Relaxed structures from a DFT study of CH3 adsorbed on Mo(110) precovered with 10.7 O per nm²

They can include metastable forms and reference structures, such as a clean host or a free molecule. Learned potentials proposed many of the starting structures, and made any amorphous part.

A slab (CH3Mo64O12), relaxed in rev-vdW-DF2 with the first 32 atoms held:
80
Lattice="10.9074 0 0 -3.6358 10.2836 0 0 0 22.5" pbc="T T F"
Mo 0 0 6
Mo 2.727 0 6
Mo 5.454 0 6
Mo 8.181 0 6
Mo -0.909 2.571 6
Mo 1.818 2.571 6
Mo 4.545 2.571 6
Mo 7.272 2.571 6
Mo -1.818 5.142 6
Mo 0.909 5.142 6
Mo 3.636 5.142 6
Mo 6.363 5.142 6
Mo -2.727 7.713 6
Mo 0 7.713 6
Mo 2.727 7.713 6
Mo 5.454 7.713 6
Mo 0.909 1.285 8.226
Mo 3.636 1.285 8.226
Mo 6.363 1.285 8.226
Mo 9.089 1.285 8.226
Mo 0 3.856 8.226
Mo 2.727 3.856 8.226
Mo 5.454 3.856 8.226
Mo 8.181 3.856 8.226
Mo -0.909 6.427 8.226
Mo 1.818 6.427 8.226
Mo 4.545 6.427 8.226
Mo 7.272 6.427 8.226
Mo -1.818 8.998 8.226
Mo 0.909 8.998 8.226
Mo 3.636 8.998 8.226
Mo 6.363 8.998 8.226
Mo 0.913 5.135 10.447
Mo 2.669 7.707 10.442
Mo -0.843 2.561 10.464
Mo 1.896 2.577 10.461
Mo 4.635 2.572 10.452
Mo 7.351 2.57 10.473
Mo -1.812 5.138 10.451
Mo 3.658 5.148 10.463
Mo 6.391 5.15 10.474
Mo -0.025 7.709 10.49
Mo 5.39 7.706 10.466
Mo 8.151 7.715 10.495
Mo -3.601 10.26 10.478
Mo -0.857 10.25 10.512
Mo 1.872 10.277 10.452
Mo 4.574 10.264 10.457
Mo 4.437 6.391 12.624
Mo 1.302 1.311 12.669
Mo 4.068 1.28 12.673
Mo 6.766 1.279 12.671
Mo 9.481 1.312 12.688
Mo 0.133 3.824 12.723
Mo 2.856 3.759 12.654
Mo 5.561 3.833 12.727
Mo 8.314 3.801 12.729
Mo -0.967 6.302 12.668
Mo 1.809 6.327 12.677
Mo 7.16 6.391 12.682
Mo 3.254 8.892 12.7
Mo 6.01 8.954 12.682
Mo 0.501 8.933 12.815
Mo -2.244 8.963 12.867
O 2.699 0.156 13.735
O -3.615 10.228 13.705
O 1.818 10.213 13.69
O 4.585 10.219 13.672
O 1.501 2.918 13.906
O 4.175 2.905 13.901
O 6.912 2.88 13.914
O 9.666 2.876 13.93
O 0.424 5.477 13.9
O 5.763 5.509 13.877
O 8.478 5.495 13.883
O -0.864 7.924 13.87
C 3.22 7.142 14.492
H 3.21 8.211 14.825
H 2.298 6.709 14.939
H 4.051 6.687 15.06

A slab (CH3Mo64O12), relaxed in rev-vdW-DF2 with the first 32 atoms held:
80
Lattice="10.9074 0 0 -3.6358 10.2836 0 0 0 22.5" pbc="T T F"
Mo 0 0 6
Mo 2.727 0 6
Mo 5.454 0 6
Mo 8.181 0 6
Mo -0.909 2.571 6
Mo 1.818 2.571 6
Mo 4.545 2.571 6
Mo 7.272 2.571 6
Mo -1.818 5.142 6
Mo 0.909 5.142 6
Mo 3.636 5.142 6
Mo 6.363 5.142 6
Mo -2.727 7.713 6
Mo 0 7.713 6
Mo 2.727 7.713 6
Mo 5.454 7.713 6
Mo 0.909 1.285 8.226
Mo 3.636 1.285 8.226
Mo 6.363 1.285 8.226
Mo 9.089 1.285 8.226
Mo 0 3.856 8.226
Mo 2.727 3.856 8.226
Mo 5.454 3.856 8.226
Mo 8.181 3.856 8.226
Mo -0.909 6.427 8.226
Mo 1.818 6.427 8.226
Mo 4.545 6.427 8.226
Mo 7.272 6.427 8.226
Mo -1.818 8.998 8.226
Mo 0.909 8.998 8.226
Mo 3.636 8.998 8.226
Mo 6.363 8.998 8.226
Mo 0.008 7.705 10.448
Mo 5.46 7.692 10.446
Mo -3.603 10.262 10.418
Mo -0.869 2.534 10.501
Mo 7.323 2.525 10.494
Mo 1.841 2.572 10.456
Mo 4.579 2.552 10.48
Mo -1.794 5.125 10.479
Mo 0.915 5.147 10.484
Mo 3.641 5.138 10.473
Mo 6.387 5.121 10.475
Mo -2.711 7.711 10.471
Mo 2.73 7.71 10.488
Mo 4.586 10.247 10.461
Mo -0.902 10.263 10.461
Mo 1.839 10.266 10.465
Mo 3.778 1.308 12.634
Mo 7.279 6.286 12.644
Mo -1.829 8.989 12.588
Mo 9.292 1.151 12.662
Mo 1.185 1.356 12.71
Mo 8.309 3.746 12.745
Mo 0.122 3.835 12.726
Mo 5.582 3.771 12.728
Mo 2.86 3.863 12.72
Mo 4.574 6.304 12.708
Mo -0.926 6.446 12.739
Mo 6.336 8.821 12.708
Mo 3.667 8.909 12.657
Mo 0.876 8.993 12.724
Mo 6.581 1.18 12.753
Mo 1.812 6.405 12.756
O -3.538 10.24 13.709
O 5.082 0.36 13.848
O 9.634 2.739 13.863
O 6.921 2.795 13.912
O 1.458 2.908 13.926
O 4.152 2.871 13.888
O 5.914 5.421 13.899
O 8.591 5.434 13.883
O 0.387 5.473 13.913
O 3.15 5.477 13.939
O 4.975 7.997 13.894
O 2.254 8.091 13.868
C -0.789 8.273 14.511
H 0.153 8.687 14.928
H -0.856 7.258 14.953
H -1.602 8.855 14.994

A slab (CH3Mo64O12), relaxed in rev-vdW-DF2 with the first 32 atoms held:
80
Lattice="10.9074 0 0 -3.6358 10.2836 0 0 0 22.5" pbc="T T F"
Mo 0 0 6
Mo 2.727 0 6
Mo 5.454 0 6
Mo 8.181 0 6
Mo -0.909 2.571 6
Mo 1.818 2.571 6
Mo 4.545 2.571 6
Mo 7.272 2.571 6
Mo -1.818 5.142 6
Mo 0.909 5.142 6
Mo 3.636 5.142 6
Mo 6.363 5.142 6
Mo -2.727 7.713 6
Mo 0 7.713 6
Mo 2.727 7.713 6
Mo 5.454 7.713 6
Mo 0.909 1.285 8.226
Mo 3.636 1.285 8.226
Mo 6.363 1.285 8.226
Mo 9.089 1.285 8.226
Mo 0 3.856 8.226
Mo 2.727 3.856 8.226
Mo 5.454 3.856 8.226
Mo 8.181 3.856 8.226
Mo -0.909 6.427 8.226
Mo 1.818 6.427 8.226
Mo 4.545 6.427 8.226
Mo 7.272 6.427 8.226
Mo -1.818 8.998 8.226
Mo 0.909 8.998 8.226
Mo 3.636 8.998 8.226
Mo 6.363 8.998 8.226
Mo 8.189 0.006 10.445
Mo 7.293 2.555 10.437
Mo 5.445 7.702 10.441
Mo 5.454 0.028 10.487
Mo -0.881 2.514 10.469
Mo 1.825 2.558 10.471
Mo 4.524 2.618 10.512
Mo -1.787 5.065 10.465
Mo 0.939 5.122 10.47
Mo 6.356 5.119 10.465
Mo 3.611 5.215 10.469
Mo 8.186 7.627 10.457
Mo 0.022 7.668 10.466
Mo 2.731 7.766 10.454
Mo 7.285 10.212 10.465
Mo -0.868 10.26 10.513
Mo 5.449 3.936 12.611
Mo 0.982 0.904 12.665
Mo 9.151 1.191 12.724
Mo 6.435 1.373 12.658
Mo 0.1 3.518 12.679
Mo 8.225 3.788 12.734
Mo 2.685 4.179 12.698
Mo -0.754 6.038 12.692
Mo 7.332 6.373 12.673
Mo 4.57 6.545 12.728
Mo 1.746 6.867 12.693
Mo -1.682 8.604 12.668
Mo 6.445 8.899 12.669
Mo 3.712 9.034 12.665
Mo 3.479 1.659 12.837
Mo 0.817 9.392 12.82
O 1.855 2.562 13.706
O 0.94 5.168 13.693
O 0.038 7.741 13.709
O -1.088 10.247 13.741
O 10.447 0.177 13.908
O 7.681 0.354 13.883
O 4.939 0.745 13.863
O 9.562 2.803 13.922
O 6.692 3.04 13.877
O 4.202 4.904 13.87
O 8.617 5.424 13.903
O 7.74 7.952 13.884
C 3.433 7.529 14.507
H 2.465 7.077 14.841
H 3.445 8.549 14.942
H 4.195 6.969 15.083

A slab (CH3Mo64O12), relaxed in rev-vdW-DF2 with the first 32 atoms held:
80
Lattice="10.9074 0 0 -3.6358 10.2836 0 0 0 22.5" pbc="T T F"
Mo 0 0 6
Mo 2.727 0 6
Mo 5.454 0 6
Mo 8.181 0 6
Mo -0.909 2.571 6
Mo 1.818 2.571 6
Mo 4.545 2.571 6
Mo 7.272 2.571 6
Mo -1.818 5.142 6
Mo 0.909 5.142 6
Mo 3.636 5.142 6
Mo 6.363 5.142 6
Mo -2.727 7.713 6
Mo 0 7.713 6
Mo 2.727 7.713 6
Mo 5.454 7.713 6
Mo 0.909 1.285 8.226
Mo 3.636 1.285 8.226
Mo 6.363 1.285 8.226
Mo 9.089 1.285 8.226
Mo 0 3.856 8.226
Mo 2.727 3.856 8.226
Mo 5.454 3.856 8.226
Mo 8.181 3.856 8.226
Mo -0.909 6.427 8.226
Mo 1.818 6.427 8.226
Mo 4.545 6.427 8.226
Mo 7.272 6.427 8.226
Mo -1.818 8.998 8.226
Mo 0.909 8.998 8.226
Mo 3.636 8.998 8.226
Mo 6.363 8.998 8.226
Mo 2.733 0.001 10.428
Mo 1.826 2.592 10.449
Mo 0.929 5.137 10.436
Mo -3.587 10.275 10.449
Mo -0.862 2.549 10.481
Mo 7.314 2.534 10.491
Mo 4.557 2.562 10.474
Mo -1.804 5.149 10.477
Mo 3.632 5.141 10.467
Mo 6.373 5.121 10.466
Mo -2.715 7.714 10.472
Mo -0.001 7.702 10.456
Mo 2.735 7.697 10.477
Mo 5.472 7.684 10.47
Mo 4.594 10.246 10.492
Mo 1.832 10.26 10.489
Mo 3.716 1.331 12.636
Mo 8.232 3.713 12.632
Mo -0.854 6.411 12.589
Mo 9.246 1.056 12.746
Mo 6.505 1.223 12.735
Mo 1.12 1.346 12.695
Mo 5.508 3.757 12.722
Mo 0.02 3.899 12.711
Mo 2.762 3.911 12.729
Mo 4.603 6.317 12.704
Mo 1.79 6.47 12.743
Mo 6.372 8.764 12.685
Mo 3.727 8.921 12.744
Mo -1.781 9.054 12.667
Mo 0.929 9.074 12.662
Mo 7.327 6.176 12.805
O -3.44 10.137 13.727
O 9.559 2.781 13.816
O -2.308 7.397 13.765
O 7.802 0.268 13.935
O 4.982 0.387 13.861
O 1.363 2.91 13.895
O 4.063 2.903 13.889
O 6.867 2.876 13.9
O 5.933 5.388 13.934
O 3.144 5.549 13.918
O 5.049 7.955 13.926
O 2.222 8.133 13.88
C 0.156 5.685 14.534
H 0.088 4.643 14.916
H 1.107 6.062 14.959
H -0.645 6.24 15.054

A slab (Mo64O12), relaxed in rev-vdW-DF2 with the first 32 atoms held:
76
Lattice="10.9074 0 0 -3.6358 10.2836 0 0 0 22.5" pbc="T T F"
Mo 0 0 6
Mo 2.727 0 6
Mo 5.454 0 6
Mo 8.181 0 6
Mo -0.909 2.571 6
Mo 1.818 2.571 6
Mo 4.545 2.571 6
Mo 7.272 2.571 6
Mo -1.818 5.142 6
Mo 0.909 5.142 6
Mo 3.636 5.142 6
Mo 6.363 5.142 6
Mo -2.727 7.713 6
Mo 0 7.713 6
Mo 2.727 7.713 6
Mo 5.454 7.713 6
Mo 0.909 1.285 8.226
Mo 3.636 1.285 8.226
Mo 6.363 1.285 8.226
Mo 9.089 1.285 8.226
Mo 0 3.856 8.226
Mo 2.727 3.856 8.226
Mo 5.454 3.856 8.226
Mo 8.181 3.856 8.226
Mo -0.909 6.427 8.226
Mo 1.818 6.427 8.226
Mo 4.545 6.427 8.226
Mo 7.272 6.427 8.226
Mo -1.818 8.998 8.226
Mo 0.909 8.998 8.226
Mo 3.636 8.998 8.226
Mo 6.363 8.998 8.226
Mo 0.026 7.692 10.418
Mo -3.604 10.269 10.447
Mo -0.87 2.54 10.491
Mo 7.31 2.53 10.492
Mo 1.827 2.567 10.475
Mo 4.573 2.555 10.484
Mo -1.796 5.136 10.485
Mo 0.925 5.139 10.478
Mo 3.645 5.139 10.473
Mo 6.384 5.127 10.479
Mo -2.718 7.718 10.461
Mo 2.74 7.702 10.482
Mo 5.463 7.707 10.457
Mo 4.582 10.24 10.454
Mo -0.916 10.273 10.456
Mo 1.825 10.265 10.474
Mo 9.229 1.193 12.625
Mo 3.73 1.317 12.642
Mo 7.262 6.31 12.642
Mo -1.778 8.938 12.558
Mo 6.566 1.191 12.745
Mo 8.289 3.75 12.74
Mo 0.111 3.817 12.713
Mo 5.567 3.787 12.733
Mo 2.85 3.887 12.721
Mo 4.562 6.323 12.71
Mo -0.948 6.407 12.677
Mo 3.686 8.928 12.652
Mo 0.91 9.032 12.665
Mo 1.183 1.332 12.818
Mo 1.771 6.44 12.76
Mo 6.365 8.857 12.762
O 5.061 0.365 13.828
O 2.225 8.121 13.85
O -3.166 9.98 13.752
O 9.62 2.719 13.855
O 6.897 2.809 13.916
O 1.448 2.921 13.939
O 4.136 2.884 13.886
O 5.902 5.434 13.9
O 8.59 5.444 13.859
O 0.351 5.496 13.891
O 3.129 5.504 13.933
O 4.984 8.024 13.899
